Relaxed structures from a DFT study of interstitial F near the interface of amorphous Al2O3 on amorphous InGaZn4O7

They can include metastable forms and reference structures, such as a clean host or a free molecule. Learned potentials proposed many of the starting structures, and made any amorphous part.

A periodic cell (Al52FGa11In11O155Zn44, charge -1), relaxed in r2SCAN:
274
Lattice="11 0 0 0 11 0 0 0 25.5228" pbc="T T T"
Al 3.612 1.358 0.048
Zn 3.553 4.405 0.056
Zn 0.546 1.336 0.215
O 5.51 3.905 0.179
O 8.544 7.747 0.168
Al 10.675 4.58 0.361
Zn 2.217 6.99 0.404
Zn 5.073 8.636 0.386
Ga 6.634 0.504 0.525
Zn 10.497 7.906 0.461
O 6.994 9.734 0.577
In 7.547 5.811 0.678
O 3.196 8.856 0.792
Zn 8.598 2.316 1.436
O 2.973 5.61 1.442
O 5.989 7.199 1.433
O 3.933 1.88 1.704
O 10.405 1.57 1.827
O 6.853 1.381 2.122
O 7.74 3.992 2.076
O 10.839 4.477 2.148
O 0.86 7.609 2.089
In 7.73 8.451 2.118
In 5.672 3.207 2.29
Zn 4.436 6.53 2.397
Zn 1.338 5.705 2.596
O 8.671 6.599 2.559
Zn 2.346 8.918 2.635
Zn 10.717 10.894 2.776
O 9.529 9.368 2.912
O 1.658 10.7 2.972
Ga 3.027 0.967 3.062
Zn 0.312 2.777 3.176
O 4.83 4.885 3.328
Zn 10.46 7.693 3.534
O 3.776 7.933 3.618
O 6.935 9.62 3.615
In 8.926 4.826 3.653
O 4.383 0.002 3.823
O 2.142 2.452 3.802
Zn 6.277 0.656 3.862
O 5.481 2.538 4.384
O 1.94 5.492 4.449
Zn 5.258 8.979 4.424
Ga 8.62 10.047 4.561
O 10.254 0.181 4.749
O 10.177 3.367 4.712
In 3.393 3.856 4.716
Zn 5.717 5.757 4.823
O 0.882 8.367 4.843
O 9.945 6.295 5.024
Zn 2.581 7.334 5.077
O 7.663 0.478 5.325
O 7.546 5.04 5.281
Zn 0.935 10.296 5.257
O 6.317 7.408 5.519
Zn 4.273 0.53 5.72
O 8.9 8.644 5.714
In 0.367 4.838 5.754
Zn 9.4 1.604 5.885
Ga 8.084 6.891 5.896
O 2.41 0.223 6.102
O 4.654 4.682 6.107
In 6.434 3.259 6.201
O 5.13 9.811 6.175
O 1.854 3.609 6.599
In 10.691 7.93 6.608
O 3.245 7.811 6.816
Zn 1.506 1.667 6.918
Zn 6.658 10.895 6.92
O 5.362 1.508 7.03
O 8.167 2.462 7.153
Zn 5.321 8.223 7.218
O 0.574 6.179 7.427
O 0.709 9.538 7.386
Zn 2.761 9.661 7.427
O 10.688 1.505 7.516
O 8.768 6.965 7.693
Zn 4.74 5.196 7.985
O 6.293 4.101 8.221
Zn 2.347 6.832 8.195
O 6.779 9.736 8.446
Zn 9.728 2.88 8.507
Ga 2.072 3.801 8.501
O 5.667 6.848 8.484
Zn 4.256 1.242 8.621
Zn 0.026 10.884 8.59
O 2.477 2.008 8.673
Zn 7.005 2.406 8.843
Zn 7.365 5.659 8.873
O 3.845 10.337 8.887
O 3.123 5.193 9.012
Zn 10.346 5.705 8.99
In 8.337 8.571 9.116
O 8.868 4.489 9.31
O 0.493 3.975 9.423
O 9.547 10.153 9.68
O 2.409 7.766 9.833
O 5.722 1.422 9.966
O 8.632 2.053 10.051
Zn 5.756 10.348 10.111
O 1.153 10.933 10.192
O 10.522 7.118 10.289
Zn 5.581 7.415 10.328
O 7.598 7.112 10.377
In 2.882 9.647 10.67
Ga 8.622 0.401 10.84
In 2.069 1.691 10.848
O 3.606 3.135 10.802
Ga 8.469 3.673 11.099
Ga 1.174 7.255 11.067
Zn 3.56 5.103 11.176
O 4.818 8.965 11.237
O 6.662 3.924 11.272
Ga 5.309 2.605 11.387
Zn 0.481 4.401 11.385
Zn 10.807 9.928 11.38
O 7.263 10.358 11.366
Zn 9.018 6.946 11.721
O 3.4 0.367 11.832
O 9.659 4.916 11.833
O 5.016 6.291 11.796
O 1.789 5.759 12.054
O 1.253 8.81 12.051
O 9.874 0.422 12.17
O 0.762 2.659 12.18
O 9.457 8.649 12.644
F 4.606 4.094 12.726
O 8.465 2.578 12.842
Zn 6.405 5.266 12.773
Zn 4.772 7.881 12.939
Zn 7.793 9.575 13.039
O 5.608 1.64 13.109
Ga 10.211 1.985 13.138
Al 4.117 0.532 13.402
O 8.017 6.254 13.562
Zn 0.068 8.559 13.687
Zn 9.642 5.259 13.787
O 3.061 7.51 13.889
Al 2.04 6.053 14.023
Ga 7.14 2.425 14.107
Zn 1.605 2.66 14.141
O 6.376 8.325 14.11
O 0.263 6.64 14.248
Zn 4.337 3.136 14.321
O 2.617 4.391 14.335
O 4.262 9.969 14.311
O 3.186 1.574 14.396
O 10.462 3.704 14.412
O 0.214 1.259 14.453
O 6.413 4.093 14.468
O 7.238 10.643 14.614
O 1.27 9.613 14.846
Al 2.896 8.912 14.936
Al 7.602 7.292 14.956
Al 5.816 9.753 15.248
Al 0.397 10.989 15.566
O 7.82 1.889 15.787
O 9.074 7.815 15.839
Al 8.155 0.187 15.985
O 4.368 5.66 16.03
O 9.736 10.416 15.966
Al 10.738 3.745 16.12
Al 5.95 4.774 16.095
O 1.87 6.07 16.069
Al 0.209 6.708 16.073
O 4.627 3.234 16.238
Al 2.913 4.456 16.186
O 6.861 6.376 16.249
O 1.464 3.254 16.321
O 5.333 0.144 16.568
O 10.127 5.409 16.614
O 3.222 8.443 16.598
O 6.384 8.896 16.709
Al 9.745 8.959 16.975
O 0.912 0.515 17.088
O 7.399 4.157 17.096
O 0.347 8.196 17.086
Al 4.845 1.749 17.153
O 9.848 2.856 17.285
Al 3.509 6.495 17.403
Al 1.607 1.985 17.567
Al 7.961 2.516 17.551
Al 8.576 5.369 17.577
O 7.75 0.013 17.737
Al 6.439 7.45 17.799
Al 1.946 8.664 17.823
O 3.281 1.524 17.971
O 3.068 4.725 17.967
Al 6.092 10.231 17.98
O 6.174 2.293 18.246
O 5.034 6.554 18.439
O 7.798 6.606 18.596
O 2.443 7.218 18.643
O 9.486 9.424 18.682
O 2.215 10.03 18.866
O 1.097 2.917 18.979
O 8.78 1.899 19.137
Al 10.195 3.071 19.134
O 9.203 4.59 19.139
O 5.998 8.814 19.092
O 5.085 0.114 19.337
Al 8.943 0.136 19.253
Al 3.326 0.332 19.276
Al 2.508 4.177 19.516
Al 5.752 3.092 19.738
O 3.952 3.099 20.128
O 6.457 4.688 20.077
O 1.132 5.301 20.082
Al 5.191 5.926 20.082
Al 10.005 8.5 20.081
Al 8.187 5.626 20.176
O 0.729 8.406 20.185
O 10.678 0.252 20.283
Al 2.024 6.966 20.343
Al 1.182 10.139 20.446
O 9.348 6.99 20.495
Al 5.045 8.639 20.578
O 7.756 10.796 20.572
O 3.571 5.575 20.651
O 2.451 0.413 20.819
Al 6.105 0.334 20.861
O 10.515 3.035 20.977
O 3.315 8.337 20.996
O 5.916 2.056 21.167
O 5.853 7.15 21.199
Al 0.555 4.374 21.436
Al 10.739 1.431 21.688
O 9.522 9.19 21.662
O 5.303 9.98 21.675
Al 4.273 2.621 21.863
O 8.359 5.553 22.05
O 2.173 3.77 22.051
O 1.831 6.643 22.155
Al 9.027 7.3 22.212
Al 8.401 10.48 22.245
O 0.947 10.072 22.391
O 9.229 1.125 22.542
Al 3.278 5.333 22.518
Al 2.346 0.32 22.611
O 3.963 1.145 22.791
O 4.711 4.079 22.825
Al 2.974 8.066 22.766
O 1.064 1.621 22.949
O 6.837 0.312 23.023
O 10.776 4.822 22.98
O 7.623 7.951 23.008
Al 5.97 7.216 23.09
O 4.208 6.821 23.176
O 10.431 7.495 23.298
O 7.544 3.376 23.409
Al 8.948 4.58 23.358
Al 10.612 9.31 23.398
Al 5.068 10.562 23.4
O 3.259 9.84 23.5
Al 7.894 1.657 23.567
Al 0.817 6.359 23.677
Al 1.641 3.269 23.783
O 8.962 9.946 23.915
Al 6.033 4.219 24.012
O 2.269 5.093 24.099
O 5.744 8.861 24.105
O 6.537 5.881 24.214
O 1.934 7.866 24.243
Al 7.689 8.892 24.563
O 3.027 2.749 24.759
Al 2.113 9.573 25.02
O 5.039 0.413 25.099
O 0.395 3.166 25.118
O 9.063 4.724 25.142
O 0.29 9.537 25.111
O 8.011 1.478 25.292
O 0.329 6.148 25.441
O 2.165 0.334 25.471

A periodic cell (Al52FGa11In11O155Zn44, charge -1), relaxed in r2SCAN:
274
Lattice="11 0 0 0 11 0 0 0 25.5228" pbc="T T T"
Al 3.603 1.345 0.034
Zn 3.523 4.377 0.053
Zn 0.537 1.326 0.202
O 5.479 3.873 0.189
O 8.545 7.743 0.182
Al 10.656 4.566 0.352
Zn 2.219 6.965 0.401
Zn 5.067 8.627 0.389
Ga 6.629 0.488 0.518
Zn 10.496 7.89 0.472
O 6.991 9.719 0.581
In 7.543 5.805 0.693
O 3.187 8.838 0.798
Zn 8.602 2.29 1.436
O 2.966 5.585 1.447
O 5.984 7.192 1.438
O 3.926 1.861 1.694
O 10.411 1.543 1.833
O 6.855 1.352 2.124
O 7.741 3.961 2.079
O 10.83 4.451 2.142
O 0.856 7.584 2.109
In 7.734 8.44 2.125
In 5.676 3.178 2.285
Zn 4.441 6.497 2.392
Zn 1.33 5.677 2.596
O 8.648 6.573 2.563
Zn 2.349 8.889 2.643
Zn 10.721 10.875 2.794
O 9.534 9.348 2.942
O 1.662 10.671 3.004
Ga 3.034 0.939 3.051
Zn 0.323 2.755 3.173
O 4.848 4.86 3.332
In 8.938 4.798 3.647
Zn 10.477 7.681 3.563
O 3.781 7.896 3.618
O 6.943 9.588 3.642
O 2.152 2.424 3.798
O 4.393 10.968 3.804
Zn 6.299 0.612 3.857
O 5.48 2.495 4.383
Zn 5.26 8.935 4.43
O 1.94 5.444 4.451
Ga 8.635 10.017 4.593
O 10.201 3.344 4.715
In 3.411 3.821 4.698
O 10.272 0.158 4.781
Zn 5.737 5.731 4.835
O 0.911 8.362 4.864
O 9.953 6.273 5.019
Zn 2.59 7.282 5.071
O 7.561 4.994 5.281
Zn 0.978 10.303 5.271
O 7.665 0.439 5.354
O 6.362 7.376 5.533
Zn 4.304 0.523 5.685
In 0.378 4.798 5.766
O 8.931 8.62 5.751
Zn 9.454 1.565 5.924
Ga 8.13 6.849 5.9
O 2.45 0.233 6.139
O 4.66 4.641 6.097
In 6.459 3.214 6.185
O 5.082 9.757 6.179
O 1.867 3.559 6.65
In 10.734 7.939 6.633
O 3.281 7.714 6.807
Zn 6.643 10.813 6.921
O 5.386 1.457 7.024
Zn 1.571 1.627 7.045
O 8.232 2.466 7.14
Zn 5.384 8.171 7.236
O 0.588 6.157 7.409
O 0.777 9.53 7.416
Zn 2.848 9.585 7.357
O 10.744 1.475 7.587
O 8.791 6.908 7.707
Zn 4.721 5.113 7.974
O 6.286 4.034 8.204
Zn 2.368 6.759 8.182
O 6.772 9.613 8.418
Ga 2.026 3.783 8.532
O 5.652 6.754 8.48
Zn 4.263 1.162 8.602
Zn 9.778 2.872 8.552
Zn 0.132 10.858 8.67
Zn 7.076 2.365 8.791
O 2.567 2.062 8.905
Zn 7.337 5.608 8.861
Zn 10.271 5.722 8.947
O 3.875 10.256 8.857
O 3.138 5.117 9.076
In 8.36 8.511 9.158
O 8.828 4.458 9.34
O 0.431 4.026 9.379
O 9.57 10.127 9.651
O 2.335 7.707 9.797
O 5.778 1.388 9.882
O 8.651 2.037 10.079
Zn 5.694 10.226 10.105
O 10.442 7.146 10.245
Zn 5.547 7.261 10.341
O 1.199 10.961 10.316
O 7.562 7.054 10.391
In 2.876 9.555 10.629
Ga 8.601 0.346 10.764
Ga 1.093 7.241 11.044
In 2.22 1.67 11.121
Ga 8.478 3.662 11.131
Zn 3.487 5.121 11.157
O 4.793 8.79 11.224
Ga 5.45 2.468 11.335
O 6.658 3.88 11.325
O 7.234 10.319 11.297
O 3.759 3.205 11.356
Zn 0.433 4.404 11.354
Zn 10.809 9.917 11.408
O 3.727 0.255 11.559
Zn 8.973 6.937 11.742
O 9.637 4.938 11.843
O 4.975 6.105 11.806
O 1.734 5.761 12.033
O 1.244 8.775 12.039
O 0.628 2.639 12.072
O 9.746 0.32 12.201
O 9.446 8.638 12.626
Zn 6.471 5.23 12.775
O 8.476 2.602 12.906
Zn 4.846 7.76 12.984
Zn 7.828 9.68 13.027
O 5.638 1.579 13.057
Ga 10.176 1.896 13.059
Al 4.139 0.519 13.229
O 2.957 1.699 13.626
O 8.076 6.254 13.6
Zn 0.023 8.558 13.714
Zn 9.729 5.338 13.802
O 3.084 7.572 13.888
Zn 4.272 3.188 13.998
Al 2.106 6.103 14.039
O 6.466 8.53 14.047
Ga 7.129 2.243 14.136
Zn 1.471 2.815 14.155
O 2.749 4.457 14.25
F 5.629 6.212 14.329
O 0.355 6.687 14.314
O 4.242 10.089 14.281
O 10.622 3.845 14.429
O 6.196 3.86 14.358
O 0.138 1.326 14.451
O 7.235 10.824 14.607
O 1.237 9.693 14.747
Al 7.604 7.41 14.9
Al 2.876 9.016 14.884
Al 5.8 9.863 15.227
Al 0.392 0.043 15.533
O 9.064 7.985 15.743
O 7.86 1.92 15.835
Al 6.085 5.04 15.791
O 4.15 2.866 15.948
Al 8.164 0.221 16.044
O 9.757 10.502 16.023
O 1.994 6.024 16.11
Al 0.353 6.699 16.133
Al 10.739 3.84 16.154
Al 3.009 4.283 16.182
O 1.442 3.27 16.307
O 4.448 5.429 16.265
O 7.044 6.504 16.323
O 3.204 8.645 16.537
O 5.313 0.188 16.556
O 10.139 5.514 16.65
O 6.262 8.917 16.684
O 7.418 4.245 16.872
O 1.009 0.525 17.025
Al 9.785 8.996 16.951
Al 4.756 1.767 17.115
O 0.387 8.224 17.063
O 9.85 2.91 17.271
Al 7.948 2.658 17.504
Al 8.482 5.51 17.5
Al 3.49 6.272 17.534
Al 1.607 2.011 17.577
Al 6.394 7.513 17.84
Al 2.005 8.697 17.788
O 7.708 10.941 17.752
O 3.033 4.576 18.039
Al 6.033 10.248 17.96
O 3.258 1.547 18.059
O 6.104 2.432 18.137
O 5.001 6.592 18.504
O 2.429 7.21 18.611
O 7.737 6.654 18.667
O 9.508 9.415 18.673
O 2.206 10.023 18.899
O 1.037 2.892 19.004
O 8.736 1.895 19.066
Al 10.142 3.088 19.11
O 9.087 4.578 19.061
O 5.972 8.851 19.103
Al 8.909 0.127 19.224
O 5.085 0.156 19.329
Al 3.312 0.331 19.311
Al 2.462 4.109 19.612
Al 5.706 3.088 19.707
O 6.421 4.67 20.083
O 1.091 5.312 20.068
Al 5.176 5.916 20.118
Al 9.997 8.468 20.068
O 3.93 3.059 20.197
Al 8.155 5.618 20.165
O 0.72 8.398 20.203
O 10.661 0.263 20.286
Al 1.994 6.969 20.33
O 9.393 6.933 20.502
Al 1.157 10.136 20.455
Al 5.026 8.623 20.582
O 7.76 10.792 20.57
O 3.547 5.554 20.662
Al 6.109 0.316 20.843
O 2.436 0.397 20.847
O 10.434 3.071 20.97
O 3.304 8.313 20.996
O 5.951 2.045 21.14
O 5.841 7.148 21.22
Al 0.471 4.421 21.43
O 9.492 9.158 21.646
Al 10.714 1.46 21.667
O 5.289 9.977 21.664
Al 4.347 2.576 21.886
O 2.082 3.807 22.024
O 8.308 5.55 22.043
O 1.805 6.639 22.155
Al 9.018 7.292 22.205
Al 8.406 10.477 22.236
O 0.928 10.058 22.41
O 9.22 1.126 22.542
Al 3.24 5.317 22.513
Al 2.329 0.309 22.624
O 3.969 1.121 22.807
O 4.684 4.054 22.845
Al 2.957 8.047 22.765
O 1.046 1.622 22.931
O 6.83 0.299 23.024
O 10.719 4.847 22.988
O 7.617 7.922 23.029
Al 5.956 7.201 23.103
O 4.189 6.799 23.182
O 10.412 7.494 23.312
O 7.513 3.366 23.421
Al 8.899 4.59 23.361
Al 10.604 9.299 23.413
Al 5.062 10.543 23.396
O 3.248 9.821 23.502
Al 7.882 1.648 23.566
Al 0.793 6.354 23.681
Al 1.611 3.259 23.758
O 8.957 9.938 23.909
Al 6.007 4.207 24.032
O 2.243 5.074 24.098
O 5.733 8.849 24.105
O 6.516 5.865 24.236
O 1.921 7.849 24.25
Al 7.689 8.879 24.565
O 2.992 2.728 24.747
Al 2.105 9.554 25.023
O 5.032 0.395 25.101
O 0.366 3.151 25.1
O 9.04 4.719 25.146
O 0.281 9.522 25.13
O 8.007 1.464 25.292
O 2.155 0.318 25.466
O 0.319 6.135 25.451

A periodic cell (Al52FGa11In11O155Zn44, charge +1), relaxed in r2SCAN:
274
Lattice="11 0 0 0 11 0 0 0 25.5228" pbc="T T T"
O 2.178 0.323 0.022
Al 3.619 1.355 0.061
Zn 3.568 4.397 0.053
Zn 0.552 1.337 0.188
O 5.518 3.905 0.184
O 8.555 7.759 0.186
Zn 2.273 6.95 0.347
Al 10.683 4.588 0.363
Zn 10.518 7.908 0.431
Zn 5.089 8.646 0.39
Ga 6.649 0.515 0.513
O 7.002 9.743 0.594
In 7.555 5.83 0.665
O 3.207 8.837 0.793
Zn 8.611 2.338 1.413
O 2.992 5.607 1.454
O 6.011 7.214 1.462
O 3.953 1.881 1.721
O 10.418 1.582 1.829
O 6.874 1.389 2.118
O 7.75 4.015 2.073
O 0.86 7.62 2.099
In 7.745 8.473 2.129
O 10.844 4.49 2.16
In 5.692 3.213 2.281
Zn 4.456 6.524 2.397
Zn 1.347 5.727 2.581
O 8.703 6.637 2.601
Zn 2.355 8.896 2.608
Zn 10.704 10.911 2.754
O 9.539 9.383 2.964
O 1.665 10.684 3.037
Ga 3.04 0.968 3.057
Zn 0.315 2.79 3.176
O 4.847 4.881 3.353
Zn 10.466 7.678 3.517
In 8.934 4.838 3.646
O 3.795 7.929 3.632
O 6.959 9.639 3.665
O 4.397 0 3.84
Zn 6.314 0.645 3.841
O 2.146 2.439 3.82
O 5.519 2.501 4.383
Zn 5.261 8.987 4.414
O 1.939 5.516 4.458
Ga 8.664 10.044 4.603
O 10.177 3.38 4.727
In 3.376 3.882 4.694
O 10.288 0.198 4.772
Zn 5.722 5.779 4.844
O 0.916 8.386 4.854
O 9.936 6.333 5.061
Zn 2.61 7.349 5.095
Zn 1.046 10.335 5.104
O 7.548 5.045 5.28
O 7.702 0.491 5.365
O 6.336 7.418 5.578
Zn 4.293 0.569 5.711
In 0.363 4.861 5.756
O 8.899 8.684 5.822
Zn 9.416 1.6 5.9
Ga 8.118 6.888 5.917
O 2.436 0.221 6.126
O 4.66 4.654 6.103
In 6.449 3.261 6.159
O 5.12 9.817 6.178
O 1.837 3.607 6.599
In 10.737 7.98 6.598
O 3.311 7.817 6.849
Zn 1.492 1.663 6.899
Zn 6.66 10.877 6.917
O 5.386 1.5 7.052
O 8.176 2.481 7.156
Zn 5.37 8.245 7.246
O 0.588 6.21 7.426
Zn 2.777 9.668 7.44
O 10.677 1.502 7.52
O 0.778 9.491 7.505
O 8.743 6.915 7.731
Zn 4.721 5.152 7.973
O 6.308 4.1 8.199
Zn 2.35 6.84 8.203
O 6.702 9.607 8.401
Zn 9.764 2.894 8.542
Ga 2.046 3.796 8.489
O 5.644 6.805 8.482
Zn 4.242 1.275 8.629
Zn 0.025 10.877 8.59
O 2.45 1.998 8.681
Zn 7.012 2.397 8.816
Zn 7.36 5.65 8.869
O 3.864 10.346 8.934
O 3.116 5.175 9.009
Zn 10.315 5.734 8.954
In 8.353 8.539 9.123
O 8.853 4.492 9.323
O 0.46 3.988 9.397
O 9.505 10.17 9.646
O 5.74 1.417 9.948
O 2.422 7.734 9.865
O 8.614 2.056 10.04
Zn 5.703 10.318 10.072
O 1.122 10.932 10.22
O 10.479 7.137 10.276
Zn 5.553 7.383 10.317
O 7.564 7.094 10.376
In 2.839 9.624 10.695
Ga 8.576 0.402 10.811
O 3.614 3.115 10.8
In 2.071 1.681 10.867
Ga 8.447 3.672 11.108
Ga 1.134 7.243 11.06
Zn 3.519 5.095 11.167
O 4.812 8.927 11.225
O 6.638 3.936 11.26
O 7.226 10.308 11.292
Ga 5.315 2.595 11.379
Zn 0.452 4.392 11.371
Zn 10.765 9.938 11.389
Zn 8.986 6.927 11.725
O 3.412 0.335 11.822
O 9.639 4.917 11.832
O 5.002 6.297 11.793
O 1.76 5.748 12.033
O 1.206 8.806 12.037
O 9.792 0.403 12.172
O 0.726 2.647 12.151
O 9.421 8.655 12.618
F 4.58 4.136 12.716
O 8.441 2.579 12.827
Zn 6.394 5.25 12.783
Zn 4.768 7.874 12.968
Zn 7.757 9.59 13.02
O 5.605 1.641 13.085
Ga 10.186 1.978 13.132
Al 4.121 0.53 13.397
O 8.003 6.249 13.553
Zn 0.03 8.56 13.69
Zn 9.636 5.245 13.791
O 3.04 7.507 13.867
Al 2.006 6.053 14.024
Ga 7.129 2.407 14.109
Zn 1.58 2.662 14.141
O 6.378 8.338 14.094
O 0.218 6.638 14.207
O 3.191 1.609 14.35
Zn 4.338 3.174 14.32
O 2.595 4.387 14.313
O 4.252 9.966 14.308
O 0.229 1.219 14.398
O 10.44 3.669 14.404
O 6.378 4.081 14.457
O 7.218 10.669 14.585
O 1.255 9.597 14.834
Al 2.882 8.899 14.936
Al 7.596 7.298 14.957
Al 5.811 9.767 15.254
Al 0.38 10.975 15.552
O 7.821 1.894 15.774
O 9.105 7.788 15.815
O 9.716 10.4 15.94
Al 8.143 0.188 15.976
O 4.335 5.649 16.014
O 1.813 6.066 16.017
Al 0.148 6.724 16.045
Al 10.72 3.735 16.12
Al 5.94 4.778 16.105
O 4.627 3.228 16.229
Al 2.857 4.477 16.169
O 6.808 6.391 16.218
O 1.448 3.244 16.302
O 5.333 0.14 16.562
O 10.111 5.393 16.592
O 3.216 8.418 16.591
O 6.442 8.912 16.695
Al 9.732 8.956 16.975
O 0.891 0.522 17.065
O 7.401 4.162 17.081
O 0.337 8.196 17.078
Al 4.844 1.746 17.159
O 9.835 2.851 17.29
Al 3.524 6.504 17.409
Al 1.6 1.982 17.563
Al 7.954 2.508 17.557
Al 8.598 5.339 17.601
O 7.751 0.046 17.731
Al 6.446 7.45 17.789
Al 1.934 8.652 17.826
O 3.04 4.735 17.944
O 3.275 1.519 17.957
Al 6.104 10.239 17.984
O 6.169 2.307 18.24
O 5.048 6.529 18.422
O 7.812 6.604 18.568
O 2.447 7.211 18.64
O 9.471 9.43 18.674
O 2.21 10.034 18.844
O 1.095 2.921 18.968
Al 10.196 3.064 19.147
O 5.973 8.807 19.069
O 8.771 1.911 19.152
O 9.213 4.59 19.154
O 5.092 0.122 19.33
Al 8.945 0.147 19.261
Al 3.329 0.328 19.268
Al 2.507 4.18 19.511
Al 5.758 3.101 19.742
O 3.954 3.112 20.114
O 6.468 4.697 20.076
O 1.137 5.298 20.084
Al 5.197 5.932 20.084
Al 9.999 8.509 20.076
Al 8.188 5.631 20.183
O 0.726 8.406 20.163
O 10.677 0.254 20.274
Al 2.024 6.966 20.343
Al 1.182 10.139 20.435
O 9.329 7.004 20.492
O 3.575 5.584 20.646
Al 5.04 8.649 20.575
O 7.751 10.791 20.569
O 2.451 0.415 20.806
Al 6.105 0.344 20.867
O 10.532 3.029 20.983
O 3.308 8.348 20.99
O 5.912 2.067 21.167
O 5.855 7.163 21.195
Al 0.566 4.371 21.441
Al 10.747 1.424 21.693
O 9.528 9.195 21.665
O 5.298 9.987 21.673
Al 4.264 2.634 21.86
O 2.187 3.768 22.06
O 8.368 5.558 22.056
O 1.832 6.646 22.154
Al 9.027 7.306 22.214
Al 8.399 10.481 22.244
O 0.952 10.072 22.377
O 9.232 1.124 22.536
Al 3.287 5.344 22.519
Al 2.354 0.321 22.596
O 3.963 1.153 22.787
O 4.715 4.089 22.828
Al 2.971 8.08 22.76
O 6.836 0.322 23.019
O 1.07 1.614 22.964
O 10.79 4.824 22.985
O 7.626 7.954 23.016
Al 5.971 7.229 23.091
O 4.209 6.839 23.174
O 10.431 7.501 23.307
O 7.553 3.386 23.413
Al 8.96 4.583 23.359
Al 10.614 9.32 23.389
Al 5.07 10.574 23.4
O 3.257 9.855 23.509
Al 7.899 1.665 23.558
Al 0.815 6.362 23.67
Al 1.648 3.27 23.788
O 8.964 9.952 23.917
Al 6.04 4.226 24.01
O 2.285 5.101 24.108
O 5.753 8.875 24.112
O 6.528 5.892 24.226
O 1.932 7.877 24.238
Al 7.695 8.899 24.567
O 3.023 2.742 24.774
Al 2.12 9.577 25.027
O 5.047 0.421 25.103
O 0.398 3.171 25.123
O 9.073 4.738 25.146
O 0.296 9.555 25.107
O 8.026 1.485 25.285
O 0.349 6.152 25.447
